Calculated properties

Calculations on Al-substituted rutile TiO₂ (8-f.u. supercell, 2 Al_Ti, 1 oxygen vacancy) ((110) film with in-plane lattice fixed to SnO₂, most favorable arrangement found, P1 symmetry, a ≤ b in the ideal rutile frame) with r2SCAN+rVV10 (remark: not checked against measurements; the cell is polar, so this may be a frozen ferroelectric's response; undoped rutile TiO2 comes out much too soft; includes local shifts around the defects) yield an ionic polarization from formal charges of 11.2 μC/cm².
With DFT-PBEsol, we obtain for perovskite-type BaTiO₃ in which calcium replaces 2 of the barium atoms in 8 formula units (1 SQS cell, unstressed, sp. gr. P4mm, apc ≤ bpc ≤ cpc) (remark: not checked against measurements; the perovskite cell's tilts and polarity may come from its cation order; the cell is polar, so this may be a frozen ferroelectric's response; includes local shifts around the defects) an ionic polarization from formal charges of 30.2 μC/cm².
With DFT (LDA), we obtain for Sn-substituted rutile TiO₂ (4 Sn_Ti per 8-f.u. cell) (one special quasirandom structure, stress-free, monoclinic Cm, axes of the ideal rutile cell ordered a ≤ b) (remark: not checked against measurements; the cell is polar, so this may be a frozen ferroelectric's response; undoped rutile TiO2 comes out much too soft; includes local shifts around the defects) an ionic polarization from formal charges of 5.0 μC/cm².
With DFT (LDA), we obtain for a periodic stack of TiO₂ and GeO₂ (110) layers sharing one rutile lattice (1 and 3 cation planes in turn, stress-free, space group Pmm2, the ideal rutile cell's axes a ≤ b) (remark: not checked against measurements; functionals disagree on whether it's polar; the cell is polar, so this may be a frozen ferroelectric's response; undoped rutile TiO2 comes out much too soft) an ionic polarization from formal charges of 1.0 μC/cm².
With DFT (LDA), we obtain for perovskite BaTiO3 with 2 Al for Ti and 1 O vacancy in 8 formula units (lowest arrangement found, stress-free, space group P4mm, pseudocubic axes a ≤ b ≤ c) (remark: not checked against measurements; the cell is polar, so this may be a frozen ferroelectric's response; includes local shifts around the defects) an ionic polarization from formal charges of 12.4 μC/cm².
With r2SCAN+rVV10, we obtain for Si-substituted rutile TiO₂ (1 Si_Ti per 16-f.u. cell) (stress-free, space group Fmmm, the ideal rutile cell's axes a ≤ b) (remark: not checked against measurements; functionals disagree on whether it's polar; undoped rutile TiO2 comes out much too soft; includes local shifts around the defects) an ionic polarization from formal charges of 0.0 μC/cm².
With DFT-PBEsol, we obtain for perovskite-type SrTiO₃ in which germanium replaces 1 of the titanium atoms in 8 formula units (stress-free, space group R3, pseudocubic axes a ≤ b ≤ c) (remark: not checked against measurements; functionals disagree on whether it's polar; the cell is polar, so this may be a frozen ferroelectric's response; its symmetry isn't settled; omits the quantum motion that keeps real SrTiO3 non-polar; includes local shifts around the defects) an ionic polarization from formal charges of 2.7 μC/cm².
Calculations on TiO₂ (anatase, 8 f.u.) with P on 1 of the Ti sites and N on 1 of the O sites (most stable arrangement identified, P1 cell fully relaxed at 0 GPa, ideal anatase axis convention with a ≤ b) with DFT-PBEsol (remark: not checked against measurements; the cell is polar, so this may be a frozen ferroelectric's response; includes local shifts around the defects) yield an ionic polarization from formal charges of 19.4 μC/cm².